At the ωB97M-V/SMD//B3LYP-D4 level, the second intermediate in the aqueous oxidation of the Ge-Si bond of Ge(OSiH3)2(SiH3)-SiH3 (a cluster model of SiGe under its native oxide) by peracetic acid (3 further explicit waters, etchant at 1 mol/L, multistep oxidation; at this point: with the bond whole) shows a Ge–Si(leaving group) Wiberg bond index of 0.80, an IAO partial charge of the central Ge of 0.76 e and a leaving-silicon IAO charge of 0.61 e.

According to DFT (PBEsol), a periodic stack of TiO$_2$ and ZrO$_2$ (101) layers sharing one rutile lattice (alternating 2 and 1 cation planes, relaxed to zero stress, space group P21/c, ideal rutile axes, single-domain response at constant strain and 0 K) (remark: the same calculation in r2SCAN+rVV10 missed its lab check; the rutile cell can't hold a distortion that may lower it; undoped rutile TiO2 comes out much too soft) has a lowest principal static k-value of 71.7, a middle eigenvalue of the static dielectric tensor of 119 and a static relative permittivity ε$_r$ (maximum principal value) of 172.

At the r2SCAN + T-matrix and Boltzmann transport level, antimony-site carbon in cubic gallium antimonide ([defect] = 1×10²⁰ cm⁻³, q = -1, ignoring scattering from mobile carriers) (remark: this method missed its lab check on dopants that give free carriers; the defect's scattering is probably a little low) shows a mean phonon-defect scattering rate at 0.5 THz (force-constant perturbation only) of 0.021 ns⁻¹, a mean phonon-defect scattering rate at 1 THz (force-constant perturbation only) of 0.77 ns⁻¹, a mean phonon-defect scattering rate at 1.5 THz (force-constant perturbation only) of 16 ns⁻¹, a mean phonon-defect scattering rate at 2 THz (force-constant perturbation only) of 91 ns⁻¹ and a mean phonon-defect scattering rate at 3 THz (force-constant perturbation only) of 36 ns⁻¹.

According to DFT (r2SCAN), an O atom (bonded to 1 In, 1 Ga and 1 Zn; 3.14 Å from the defect) at interstitial H (charge +1; as a hydroxyl; nearest metals Ga at 2.4 Å, In at 2.6 Å, Zn at 3.2 Å, Zn at 3.4 Å and Ga at 3.8 Å) in low-density a-InGaZnO$_4$ model with ρ = 5.24 g·cm⁻³ (remark: such values missed their lab check; a learned potential made the glass; the structure isn't a minimum in HSE06) has a ¹⁷O quadrupolar coupling constant C_Q of 4.05 MHz and an asymmetry parameter η of the electric field gradient tensor of 0.07.